When A15 Nb3Pt in Pm-3n is calculated with DFT-PBEsol, the density of states within about 0.2 eV of the Fermi level is 1.210 states/eV per atom. When ordered Hg0.5Cd0.5S0.75Se0.25 in P3m1 is calculated with DFT-PBEsol (remark: without LO-TO splitting), the top optical phonon is 282 cm⁻¹.